Calculated properties

With PBEsol, we obtain for the (110) surface of CaScSe2 [P4/mmm] (14.0 Å film) a surface energy of 0.44 J/m². With PET-OMat-S (machine-learned potential), we obtain for a (10-10)-oriented NiGe surface [P6/mmm, no. 191] (10.0-Å-thick slab) a surface energy of 1.30 J/m². With PET-OMAD-S (machine-learned potential), we obtain for a (0 1 0)-oriented Be2ZnSe3 surface [Cc, no. 9] (5.6-Å-thick slab) a surface energy of 0.53 J/m². Calculations on a (10-10)-oriented Sc3Ru2Ir surface [P-3m1, no. 164] (3.9-Å-thick slab) with PET-OMat-S (machine-learned potential) yield a surface energy of 1.81 J/m². Calculations on a (0 1 0)-oriented CoCu3 surface [C2/m, no. 12] (6.1-Å-thick slab) with HSE06 (remark: doubtful: it includes the strain energy of another functional's geometry) yield a surface energy of 1.49 J/m². With HSE06, we obtain for a (1 0 0)-oriented Nb7Mo surface [I4/mmm, no. 139] (9.2-Å-thick slab) (remark: doubtful: it includes the strain energy of another functional's geometry) a surface energy of 2.34 J/m². With r2SCAN, we obtain for a (0 1 0)-oriented CaLaNiCu surface [Amm2, no. 38] (7.9-Å-thick slab) a surface energy of 0.94 J/m². Calculations on the (010) surface of Ag2MnCr2S6 [C2/m] (10.2 Å film) with r2SCAN yield a surface energy of 0.68 J/m².